DFT results

Formula	Symmetry	Functional	Remark	Energy of formation [eV/atom]
Ba₂AlTe₄	P2₁/m	LDA	doubtful: it includes the strain energy of another functional's geometry	-1.17
Mg₃Hf₂	R3̄m	r²SCAN+SOC	-	0.03
Yb6NbO12	R-3	MACE-MPA-0 (machine-learned potential)	-	-2.67
L12 TaCo₃	-	OFR2	-	-0.23
MoPtNi₂	I4̄m2	AM05	-	-0.21
ordered Ga₀.₆₂₅Al₀.₃₇₅P	P3m1	r²SCAN	-	-0.60
GaAlB2N4	R3m	GGA-PBEsol	-	-0.85
V₂PdN	R3m	r²SCAN	-	-0.79
TaIrCo₄	F4̄3m	HSE	-	-0.27
TaNbCrRu	P4mm	MACE-MPA-0 (machine-learned potential)	-	-0.23
ZrCoNiSi2	I-4m2	LDA	doubtful: it includes the strain energy of another functional's geometry	-0.82
SrAu₂O₂	I4₁/amd	r²SCAN+D4	-	-1.24